First-principles data

C₄H₁₀O₃Se₃ [P1]
functional: r2SCAN+D4
calculated density: 2.40 g cm⁻³

cubic antiperovskite K₃OBr
functional: PBE
calculated density: 2.41 g cm⁻³
E_hull (compound itself excluded from the hull): -5 meV atom⁻¹
cohesive energy (E_coh): 2.75 eV atom⁻¹

Pd₂CuGa [I4/mmm]
functional: r2SCAN
calculated density: 10.49 g cm⁻³
E_hull (compound itself excluded from the hull): 12 meV atom⁻¹
cohesive energy (E_coh): 4.22 eV atom⁻¹
total DOS at the Fermi energy: 0.30 per eV per atom

PmLuO3 [Cm]
functional: r2SCAN
E_form: -3.8 eV atom⁻¹